NiGeS [P2$_{1}$3, #198] by hybrid DFT (HSE06) -> computed band gap 0.25 eV
1T-HfSe$_{2}$, carriers: holes by a thermal average over PBEsol's bands (fitted to HSE06's, with spin-orbit coupling) -> holes' conductivity mass on HSE06's bands 0.362 mₑ
ZnBe$_{15}$O$_{16}$ [R3m, #160] by hybrid DFT (HSE06) -> computed least direct gap 3.71 eV
BiO2 [C2/c], (111) surface by r²SCAN+rVV10 (remark: may be polar) -> surface energy 1.11 J/m²
LiYVWO$_{6}$ [R3, #146] by r²SCAN+U with independent particles and r²SCAN+U's gap, at long wavelengths -> long-wave birefringence by independent particles 0.063, long-wave refractive index by independent particles 2.87
RbHg$_{3}$Cd$_{3}$GeAs$_{3}$S$_{12}$ [R3, #146], (10$\bar{1}$1) slab by DFT (r2SCAN) -> surface energy 0.36 J/m²
Nb$_{4}$C$_{3}$O$_{2}$ [C2/m, #12] by DFT (r2SCAN) -> volume 12.0 Å³ per atom
Ba4MgSnNb2O12 [R-3m] by r²SCAN with the gap of HSE06, with independent particles -> film's extinction coefficient k at 193 nm 1.17, film's refractive index n at 193 nm 2.44